{"formula": "CeMgPt", "sg": "P-62m, #189", "xc": "DFT-r2SCAN", "site-resolved magnetic moment (Ce) [μB]": 1.00}
{"formula": "Rb2NpCl4F2", "sg": "C2/m", "xc": "r2SCAN+U", "site-resolved magnetic moment (Np) [μB]": 2.52}
{"formula": "CoNi2Rh9", "sg": "P4/mmm, #123", "xc": "DFT-r2SCAN", "site-resolved magnetic moment (Co) [μB]": 2.28, "site-resolved magnetic moment (Ni) [μB]": 1.03}
{"formula": "CuFe4O20Sr10", "sg": "I4/m, #87", "xc": "r2SCAN+U", "site-resolved magnetic moment (Cu) [μB]": 0.03, "site-resolved magnetic moment (Fe) [μB]": 3.29}
{"formula": "GaNi14Ta", "sg": "P4/mmm, #123", "xc": "DFT-r2SCAN", "site-resolved magnetic moment (Ta) [μB]": -0.11}
{"formula": "Co5NiGa6", "sg": "Cmmm", "xc": "DFT-r2SCAN", "site-resolved magnetic moment (Ni) [μB]": -0.11}
{"formula": "CeSSeY", "sg": "R3m, #160", "xc": "DFT-r2SCAN", "site-resolved magnetic moment (Ce) [μB]": 1.05}
{"formula": "Fe4NbV", "sg": "F-43m, #216", "xc": "DFT-r2SCAN", "site-resolved magnetic moment (Nb) [μB]": -0.74, "site-resolved magnetic moment (V) [μB]": -2.05, "site-resolved magnetic moment (Fe) [μB]": 2.28}
{"formula": "YScNb2Ge2", "sg": "P4mm", "xc": "DFT-r2SCAN", "site-resolved magnetic moment (Y) [μB]": 0.18, "site-resolved magnetic moment (Sc) [μB]": 0.35, "site-resolved magnetic moment (Nb) [μB]": 0.08}
{"formula": "F12Fr2LiMn3", "sg": "R-3, #148", "xc": "r2SCAN+U", "site-resolved magnetic moment (Mn) [μB]": 3.27}
{"formula": "HfCuAu", "sg": "I4mm", "xc": "DFT-r2SCAN", "site-resolved magnetic moment (Hf) [μB]": 0.14}
{"formula": "IrNi2Pt3", "sg": "Cmmm, #65", "xc": "DFT-r2SCAN", "site-resolved magnetic moment (Ir) [μB]": 0.26}